Calculated properties

AbA-CaC-AcA configuration of a MoS₂-MoS₂-WS₂ heterostack (bottom → top), sites lettered from the bottom, anions in capitals, strained to a common lattice by r2SCAN+rVV10 (remark: not checked against measurements) → energy of the valence band top at the Gamma point measured from the vacuum level above -5.517 eV, projected weight of the highest-energy valence band state on layer 1 from the bottom 19 %, projected weight of the highest-energy valence band state on layer 2 from the bottom 52 %, projected weight of the highest-energy valence band state on layer 3 from the bottom 29 %, CB edge position (K point) vs. top vacuum level -4.359 eV, layer-resolved CBM weight (layer 1, numbered bottom to top) 0.00 %
methylated silica glass (SiCOH) with three Si atoms for every two methyl groups (simulation cell Si₂₇C₁₈O₄₅H₅₄), reaction Si-O + HCl → Si-Cl + H-O of one molecule with one Si-O bond, at one 1.64 Å bond picked for a low product, with the attacked Si bonded to 3 O and 1 C, and the leaving O to 2 Si at an angle of 140° to the bond by r2SCAN+rVV10 (remark: the glass is a bond-switching model; rough, as the saddle's unstable mode wasn't resolved) → change in zero-point energy from the isolated gas molecule and empty glass to the transition state 0.11 eV
reduced-density amorphous InGaZnO₄ (ρ = 4.75 g cm⁻³), Zn atom (bonded to 4 O; 2.98 Å from the defect) at an O vacancy holding two H (charge +2; as one H on metal and a hydroxyl; the missing O was bonded to 2 In and 1 Zn; nearest metals In at 2.0 Å, Zn at 2.5 Å, Zn at 2.8 Å, Zn at 3.7 Å and Ga at 4.0 Å) by r2SCAN meta-GGA (remark: not checked against measurements; a learned potential made the glass; includes a lasting rearrangement of the glass; without the cell's charged background, about 0.2 eV higher per unit of positive charge; with the core hole its sign may differ) → initial-state Zn 1s core-level binding energy shift relative to the Zn average in the defect-free film -0.28 eV, ΔE_B(Zn 1s, initial state) with respect to the same site in the defect-free cell 0.25 eV
vanadium on Mo's site beside an adatom of H in free-standing monolayer 2H-MoS2 by rev-vdW-DF2 (remark: a lower bound, as the guest's own compounds aren't counted; not checked against measurements) → neutral defect formation energy under Mo-rich conditions (V referenced to bcc V, H to H₂ gas) 0.39 eV, neutral defect formation energy under S-rich conditions (V referenced to bcc V, H to H₂ gas) -2.28 eV
clean (111) surface of copper, band of the symmetric C-H stretch of CH2 bonded to C and S (one mode per cell) at the reacting site after the step EtSH → SEt* + H* (EtSH dissociates at a bond to H), 0.9 nm² cell by r2SCAN+rVV10 (remark: such values missed their lab check in r2SCAN+rVV10; the product may have lower forms) → harmonic frequency 2975 cm⁻¹, Morse estimate of the anharmonic vibrational wave number 2843 cm⁻¹, harmonic freq. (deuterated, H → D) 2168 cm⁻¹
bare Ru(0001), C atom (bonded to H and 2 C; one of 2 alike) of intact adsorbed PhSH, coverage 0.99 per nm² by RPBE ΔSCF on r2SCAN+rVV10 geometries (remark: not checked against measurements; at best metastable, as a reacted form is lower) → core-level C 1s binding-energy shift (relative to C bonded to H and 2 C in gaseous PhSH, 1.39 and 1.39 Å from its heavy neighbours, after adding the adsorbate-free surface's work function) -0.62 eV
γ2-CoZn₁₃, r2SCAN structure, axes c < b < a by LAK + Boltzmann transport with a constant relaxation time (remark: the same calculation in r2SCAN missed its lab check on Hall coefficients for a constant mean free path) → directionally averaged low-field Hall coefficient R_0 at T = 295 K 3.16 ×10⁻¹⁰ m³/C
aqueous complex formation ([Sc(HO₂)(H₂O)₅]^2+ + HO₂^- = [Sc(HO₂)₂(H₂O)₄]^+ + H₂O), ligand, in any protonation state: peroxide by LC-ωPBE-D3(BJ)/SMD//B3LYP-D4 with no outer waters (remark: the same calculation in ωB97M-V/SMD missed its lab check; the method's mean absolute error on like measurements is 8.8 log units) → common logarithm of the equilibrium binding constant at 25 °C 14.1